compound & space group & method & ⟨mh*⟩ [m_0] \\
\hline
Mg₄HfN₄ & No. 63 & r2SCAN, averaged at 300 K, over all directions & 2.05 \\